First-principles data

- H-covered Ge(001)-2×1, reaction GaCl3(g) + H* → GaCl2* + HCl(g) (exchange with a surface group; the two bonds swap partners) at a surface Ge atom, 2.56 nm² cell: r2SCAN+rVV10 R(Ga-Ge) in the transition-state geometry, new bond 2.53 Å, R(Cl-H) in the transition-state geometry, new bond 1.62 Å, d(Ge–H) at the TS (bond cleaved) 1.93 Å, d(Ga–Cl) at the TS (bond cleaved) 2.40 Å, lower bound on the magnitude of the imaginary frequency at the transition state 778 cm⁻¹
- baddeleyite-type HfO2, O_i–Ti_Hf, charge -2, on the O site with 3 Hf at 2.04 to 2.14 Å: r2SCAN (remark: such values missed their lab check) ΔE_B(O 1s) w.r.t. perfect bulk (initial-state approx., 1 atom, 0.6 Å from defect center) -1.00 eV, ΔE_B(O 1s) w.r.t. perfect bulk (initial-state approx., 1 atom, 2.1 Å from defect center) -0.16 eV, O 1s binding energy shift from the defect-free crystal in the initial-state approximation, for one atom 2.4 Å from the defect centre (lower value of 2 site types at this distance) -1.23 eV, O 1s BE(defective) − BE(pristine), initial state only, single atom, higher-valued of 2 kinds of site at 2.4 Å from the defect centre -0.30 eV, ΔE_B(O 1s) w.r.t. perfect bulk (initial-state approx., 1 atom, 3.2 Å from defect center) -0.28 eV, ΔE_B(O 1s) w.r.t. perfect bulk (initial-state approx., 1 atom, 3.7 Å from defect center) -0.51 eV
- EtSH adsorbed on chlorinated rutile TiO2(110), with 2.6 terminal Cl and 2.6 bridging Cl per nm², coverage 0.87 per nm², intact: r2SCAN+rVV10 E_def(surface) 0.25 eV, ΔE_def of the adsorbate 0.01 eV, interaction energy between the distorted adsorbate and distorted surface -1.55 eV, adsorption energy contribution from nonlocal vdW correlation -0.41 eV
- SiHCl2* dissociation to SiHCl* and Cl* on Mo/Si-terminated t-MoSi2(110): harmonic transition-state theory on RPBE//rev-vdW-DF2 log₁₀ of the forward rate constant k_f (s⁻¹) at 200 °C 13.0, log₁₀ of the forward rate constant k_f (s⁻¹) at 300 °C 13.1, log₁₀ of the forward rate constant k_f (s⁻¹) at 400 °C 13.1, log10(k_rev/s⁻¹) at 300 °C, per site at unit coverages 7.7
- Co substituting for Si at the asymmetric 61.9° grain boundary (1 -5 5)/(-7 -1 1) (Σ17) in fluorite CoSi2, lowest arrangement found, 1.98 antisite atoms per nm²: LAK + Landauer transport (remark: the same calculation in r2SCAN missed its lab check on pure metals' clean boundaries; includes any change in the boundary's own structure; may depend on the cell's size; without spin, though a magnetic state lies lower; may not be converged) solute-induced increase in specific grain boundary resistance 0.060 fΩ m²
- a-Al2O3 slab with 7.2 surface OH per nm², reaction O-[C3H9Si]* + Ru(EtCp)2 → O-Ru(EtCp)* + [C3H9Si]EtCp (Ru(EtCp)2 = bis(ethylcyclopentadienyl)ruthenium) at a full inhibitor layer of (dimethylamino)trimethylsilane (bound by SiMe3(NMe2) + H* → SiC3H9* + C2H7N; 2.7 per nm²), 1.11 nm² cell, gas at 10 Pa: transition-state theory on HSE06-D3(BJ)//r2SCAN+rVV10 (remark: not checked against measurements; a higher saddle may lie on the way; from a constrained structure, not a true saddle; one patch of a glass that a learned potential made; the slab has a lower form; with estimated vibrations) log10 of the first-order rate constant for reaction of the adsorbed species, in s⁻¹, at 250 °C -31.4
- gaseous ZrEt, name: ethylzirconium: B2GP-PLYP-D3(BJ)//ωB97X-D3(BJ) (remark: not checked against measurements; a ground state's spin is unsure) first vertical ionization energy 5.99 eV, adiabatic ionisation energy to the rearranged cation 5.77 eV
- GaP, point defect V_P, charge +2, spin 1/2, about C3v symmetry, nucleus: Ga with 4 P at 2.35 to 2.40 Å, 3.66 Å from the atom with the most spin, mean of 6 alike: PBEsol on HSE06 geometries (remark: this charge is never the stable one) Voronoi spin population of the atom 0.006 electrons
- adsorbed SiCl2 on Ni/Si-terminated NiSi(111): detailed balance with unit sticking on RPBE//rev-vdW-DF2 (remark: the same calculation in rev-vdW-DF2 missed its lab check on binding energies) log10 of the rate constant for desorption in s⁻¹ at 200 °C -1.1, log10 of the rate constant for desorption in s⁻¹ at 300 °C 2.0, log10 of the rate constant for desorption in s⁻¹ at 400 °C 4.2
- cleavage of the Al–O bond by NH3 in water for the Al(OH)2(H2O)-OAl(OH)2(H2O) cluster model of Al2O3, 3 further explicit waters, etchant at 1 mol/L, a path on which the metal first binds the new group: ωB97M-V/C-PCM//B3LYP-D4 (remark: this method missed its lab check; the change with temperature is unreliable; the metal has fewer neighbors than in many solids, so may react far more easily than its film; the metal may hold too few waters; ωB97M-V's barriers on metals are below measured ones; forms with a further bridge, which can be much lower, were left out) lg(k/s⁻¹) per bond from Eyring theory at 80 °C and c(etchant) = 1 mol/L 4.9
- isolated system of one neutral fluorine atom and one neutral nickel atom, lowest electronic state found, classical scattering by the repulsive part of the potential, by centre-of-mass energy: scalar-relativistic PBE0 (remark: not checked against measurements) MTCS at 100 eV 2.25 Å², MTCS at 300 eV 1.29 Å², MTCS at 1000 eV 0.632 Å², MTCS at 3000 eV 0.290 Å²
- amorphous In-Ga-Zn oxide (In:Ga:Zn = 1:1:2), O atom (bonded to 3 In and 1 Zn; 2.87 Å from the defect) at an O vacancy holding two H (charge +2; as one H on metal and a hydroxyl; the missing O was bonded to 2 In and 2 Zn; nearest metals Zn at 1.8 Å, In at 2.1 Å, In at 2.4 Å, Zn at 3.0 Å and Ga at 3.4 Å): r2SCAN (remark: such values missed their lab check; a learned potential made the glass) ¹⁷O NMR quadrupolar coupling parameter C_Q 1.66 MHz, electric-field-gradient (EFG) asymmetry η 0.76
- hydrogenated amorphous silicon, with 10% H (modelled as H12Si108), reaction Si-Si + H2 → Si-H + H-Si of one molecule with one Si-Si bond, at one 2.36 Å bond picked as typical, with the attacked Si bonded to 4 Si, and the leaving Si to 4 Si at angles of 88°, 102° and 111° to the bond, in the product: r2SCAN+rVV10 (remark: a learned potential made the glass; other bonds change too) attacked-Si Bader charge 0.90 e, Bader charge of the leaving silicon 0.43 e, net Bader charge on the reacting molecule's attacking H -0.59 e, Bader charge of the transferred hydrogen -0.65 e
- amorphous InGaZnO4 with an areal OH density of 6.9 groups/nm², reaction O-H* + O-ZnEt* → (O)2Zn* + C2H6 (later ligand exchange; following O-H* + ZnEt2 → O-ZnEt* + C2H6; the grafted Zn is bonded to two O of the surface), 1.16 nm² cell: r2SCAN+rVV10 (remark: may be largely strain; one patch of a glass that a learned potential made) new Zn-O bond length in the product 1.87 Å
- aqueous reaction with reactants SiF2(NH2)(NHSiH3) and H2O and products SiH3(NH2) and SiF2(OH)(NH2), undissociated molecules at 1 mol/L in pure water, no explicit solvent: LC-ωPBE-D3(BJ)/SMD//B3LYP-D4 (remark: checked against only a few measurements) ΔG at 25 °C -28.6 kJ/mol
- AsOF + O⁻ channel of DEA to gaseous AsO2F: r2SCAN-D4//ωB97X-D3(BJ) (remark: not checked against measurements) thermodynamic threshold energy at 0 K 1.32 eV
- TiO2 in the anatase structure with Ti-site substitution of 6 Ge per 8 f.u., one quasi-random cell, stress-free, space group C2/m: DD-PBE0 on r2SCAN+rVV10 geometries (remark: not checked against measurements) calculated bandgap 5.03 eV
- OH-terminated α-cristobalite SiO2(101) bearing 4.9 single Si–OH groups per square nanometer, C atom (in C12H14Hf; bonded to H, 2 C and Hf; one of 8 alike) of the adsorbed product of the step O-Hf(MeCp)2(OMe)* + H → O-Hf(MeCp)2* + MeOH (earlier: Hf(MeCp)2Me(OMe) binds at O-H and loses Me as CH4), coverage 0.61 per nm²: PBEsol ΔSCF on r2SCAN+rVV10 geometries (remark: its lab check passed, but had no case like this; the product may have lower forms) C 1s BE (vs. E_vac of the adsorbate-free surface, one-point calibration to experiment) 289.68 eV
- Ta (space group Im-3m), in uniaxial strain normal to (111), lateral lattice held: r2SCAN (remark: past the first instability in r2SCAN) in-plane normal stress along [1-10] at maximum stress (tension positive) 26.2 GPa, tension-positive in-plane direct stress at right angles to [1-10] at the highest stress reached 26.2 GPa, d_min(Ta–Ta) at peak stress (neighbor pairs of the unstrained lattice) 3.02 Å, largest separation of initially neighboring tantalum atoms at the highest stress reached 4.06 Å
- Ge–Si bond oxidation in Ge(SiH3)(OH)2-SiH3 (SiGe cluster model) by aqueous Br2, 3 further explicit waters, etchant at 1 mol/L, one-step oxidation: ωB97M-V/C-PCM//B3LYP-D4 (remark: this method missed its lab check) Gibbs free energy of the reactant complex relative to the separated reactants at 25 °C 22.3 kJ/mol, Gibbs free energy of the transition state (Ge–Br and Si–Br formation, Ge–Si and Br–Br cleavage) relative to the separated reactants at 25 °C 87.9 kJ/mol, relative free energy of the product complex (PC) at 25 °C, with the sum of the isolated reactants set to zero -289.1 kJ/mol
- vacancy-compensated Ca-doped Pca2₁ ZrO2, Ca on 3.12% of cation sites and vacancies on 1.56% of O sites, (111) film at +3% biaxial strain, one quasi-random Zr31CaO63 cell, uniform polarization reversal with the polar and spacer layers swapping roles: HSE06 on r2SCAN+rVV10 geometries calculated bandgap (at the transition state) 5.28 eV
- aqueous cleavage of the Zn-O bond of Zn(OH)(H2O)2-OZn(OH)(H2O)2 (a cluster model of an oxide of In, Ga, Zn or Sn, such as IGZO or ITO) by HF2⁻ with NH4⁺, 3 further explicit waters, etchant at 1 mol/L, its parts already together, a path on which the metal first binds the new group: ωB97M-V/SMD//B3LYP-D4 (remark: this method missed its lab check; includes the metal's uptake of water; the metal may hold too few waters; forms with a further bridge, which can be much lower, were left out) relative electronic energy of the pre-reactive complex (separated reactants set to zero) -117.6 kJ/mol, ΔE‡_el (separated reactants → TS1, Zn-F bond formation) -105.5 kJ/mol, relative electronic energy of the intermediate with the bond uncleaved and a new ligand other than water at the metal center (separated reactants = 0) -124.0 kJ/mol, electronic energy of TS2 (Zn-O bond cleavage) relative to the separated reactants -80.9 kJ/mol, electronic energy of the post-reactive complex measured from the reactants at infinite separation -106.2 kJ/mol
- aqueous cleavage of the In-O bond of In(OH)2(H2O)-OZn(OH)(H2O)2 (a cluster model of an oxide of In, Ga, Zn or Sn, such as IGZO or ITO) by water, 3 further explicit waters, in pure water, hydrolysis: ωB97M-V/SMD//B3LYP-D4 (remark: this method missed its lab check; the metal has fewer neighbors than in many solids, so may react far more easily than its film; the metal may hold too few waters; ωB97M-V's barriers on metals are below measured ones; forms with a further bridge, which can be much lower, were left out) ΔG‡(25 °C, largest rise from reactants or any earlier minimum) 41.4 kJ/mol, decadic logarithm of the Eyring–Polanyi rate per bond in s⁻¹ at 25 °C in neat water 5.5
- non-crystalline Ga-Zn oxide of metal composition Ga:Zn = 2:1, Zn atom (neighbours O at 1.89, 1.91, 2.05 and 2.05 Å; nearest metal Ga at 2.80 Å; 3.63 Å from the defect) at an O vacancy (charge +2; the missing O was bonded to 2 Ga and 2 Zn; nearest metals Ga at 1.8 Å, Zn at 2.3 Å, Zn at 2.6 Å, Ga at 2.6 Å and Zn at 3.0 Å): LAK on r2SCAN geometries (remark: such values missed their lab check; a learned potential made the glass; includes a lasting rearrangement of the glass) nuclear quadrupole coupling constant C_Q of ⁶⁷Zn -25.8 MHz, electric-field-gradient (EFG) asymmetry η 0.73